Calculated properties

Compound, Symmetry, Case, Method, Remark, Result
Sb2Te3, -, "primary Sb recoil, tetradymite structure, PKA bonded to 6 Te, 140-atom supercell at 0 K, r2SCAN+rVV10 lattice, recoil along [-1 0.13 0.87 0.07], 18° from the nearest bond direction, impact parameter 0.9 Å with the Te atom 2.8 Å ahead, single trajectory at 32.6 eV recoil energy", r²SCAN, not checked against measurements, potential energy over the perfect crystal's (at the trajectory's highest frame) 18.96 eV
AlAs, "F-43m, No. 216", "primary Al recoil, PKA bonded to 4 As, 144-atom supercell, T = 0 K, recoil about 3° off [-1-1-1] and 68° from the direction to a bonded neighbor, impact parameter 2.1 Å with the As atom 4.2 Å ahead, single trajectory at a PKA energy of 9.09 eV", PBEsol on r2SCAN geometries, not checked against measurements, potential energy over the perfect crystal's (at the trajectory's highest frame) 6.70 eV
Si2N2O, -, "primary O recoil, Si2N2O-type structure (a > b > c), 2 Si neighbours, 200 atoms, 0 K, knock-on launched ≈3° from [100], 18° off the nearest bonded-neighbour direction, 0.5 Å impact parameter with the Si atom 1.6 Å ahead, single 35.7 eV recoil", r2SCAN molecular dynamics, -, potential energy over the perfect crystal's (at 312.06 fs) 15.44 eV; potential energy over the perfect crystal's (at 469.38 fs) 13.46 eV
GaP, F-43m, "recoiling Ga atom, bonded to 4 P, 144-atom cell at 0 K, kicked about 3° off [111], 3° from pointing at a bonded neighbour, on a line that passes 0.1 Å from the P atom 2.4 Å ahead, one trajectory after a recoil of 14.3 eV", r2SCAN molecular dynamics, -, potential energy over the perfect crystal's (at 6.63 fs) 1.43 eV; potential energy over the perfect crystal's (at 8.52 fs) 2.51 eV; potential energy over the perfect crystal's (at 12.66 fs) 5.14 eV; potential energy over the perfect crystal's (at 17.6 fs) 5.28 eV; potential energy over the perfect crystal's (at 25.84 fs) 3.85 eV; potential energy over the perfect crystal's (at 38.61 fs) 6.71 eV
BN, "F-43m, No. 216", "primary B recoil, struck atom bonded to 4 N, 97.2 eV transferred, single event, 184 atoms per cell, 0 K, initial momentum along [-1 0.15 0.55], 46° off the direction to a bonded atom, N lying 2.9 Å downrange at a lateral offset of 0.7 Å", r2SCAN molecular dynamics, -, potential energy over the perfect crystal's (at 23.05 fs) 61.53 eV; potential energy over the perfect crystal's (at 34.42 fs) 80.28 eV; potential energy over the perfect crystal's (at 51.45 fs) 60.23 eV; potential energy over the perfect crystal's (at 76.62 fs) 57.96 eV; potential energy over the perfect crystal's (at 114.61 fs) 48.54 eV; potential energy over the perfect crystal's (at 172.57 fs) 40.98 eV
HfO2, -, "primary O recoil, baddeleyite-type monoclinic cell, a < b < c, β = 99°, recoil atom bonded to 3 Hf, 192-atom supercell at 0 K, PKA direction [0.28 -0.91 -1], 45° off the direction to a bonded neighbour, impact parameter 0.3 Å to the O atom 2.5 Å ahead, single trajectory, PKA energy 39.1 eV", r2SCAN molecular dynamics, the pseudopotentials are a few % off in the closest collision, potential energy over the perfect crystal's (at 2.59 fs) 3.21 eV; potential energy over the perfect crystal's (at 3.64 fs) 6.30 eV; potential energy over the perfect crystal's (at 5.83 fs) 14.03 eV; potential energy over the perfect crystal's (at 8.3 fs) 18.14 eV; potential energy over the perfect crystal's (at 12.83 fs) 19.44 eV; potential energy over the perfect crystal's (at 19 fs) 16.11 eV
GaN, "P6_3mc, No. 186", "primary Ga recoil, wz, primary knock-on atom with 4 N neighbours, 192 atoms, T = 0 K, launched along [0.78 0.11 -0.89 -1], 52° off a bond, passing 1.1 Å from the Ga atom 4.4 Å downrange, one run at E_PKA = 29.7 eV", PBEsol on r2SCAN geometries, not checked against measurements, potential energy over the perfect crystal's (at the trajectory's highest frame) 21.78 eV
GaInAs2, -, "primary As recoil, CuAu-ordered zinc blende structure, bonded to 2 Ga and 2 In, 144-atom cell at 0 K, kicked along [1 -0.15 -0.7], 42° from pointing at a bonded neighbour, on a line that passes 1.1 Å from the As atom 4.2 Å ahead, one trajectory after a recoil of 15.7 eV", r2SCAN molecular dynamics, -, potential energy over the perfect crystal's (at 676.29 fs) 10.13 eV; potential energy over the perfect crystal's (at 1013.79 fs) 8.80 eV
AlF3, -, "primary F recoil, α-AlF3 structure, struck atom bonded to 2 Al, 176-atom cell, T = 0 K, recoil about 3° from the reverse of one bond vector, 29° off the nearest bond vector, 57° to the c axis, passing 0.8 Å from the F atom 5.0 Å ahead, one 39.1 eV recoil run", HSE06 on r2SCAN geometries, not checked against measurements, potential energy over the perfect crystal's (at the trajectory's highest frame) 28.97 eV
AlSb, "F-43m, No. 216", "primary Sb recoil, one 24.8 eV recoil event along [-0.08 -1 -0.75] in a 144-atom cell at 0 K, 4-fold coordinated by Al, launched 33° from the vector to a bonded neighbour, initial line of flight passing 0.7 Å from the Sb atom 4.3 Å ahead", r²SCAN, not checked against measurements, potential energy over the perfect crystal's (at the trajectory's highest frame) 19.42 eV
MoS2, -, "recoiling Mo atom, 2H polytype, bonded to 6 S, 150-atom cell at 0 K, at r2SCAN+rVV10's lattice, kicked along [-1 0.52 0.48 0.11], 36° from pointing at a bonded neighbour, on a line that passes 0.9 Å from the Mo atom 3.0 Å ahead, one trajectory after a recoil of 32.6 eV", r²SCAN, not checked against measurements, potential energy over the perfect crystal's (at the trajectory's highest frame) 24.27 eV
WS2, -, "primary S recoil, 2H, atom with 3 W neighbours, 150-atom supercell, 0 K, lattice constants from r2SCAN+rVV10, PKA direction ≈3° from [0001], 47° from the direction to a bonded neighbour, path passing 0.2 Å from the S atom 3.1 Å along it, one MD run with a 35.7 eV PKA", r²SCAN, "not checked against measurements; may be off, as a trajectory didn't conserve energy well", potential energy over the perfect crystal's (at the trajectory's highest frame) 29.48 eV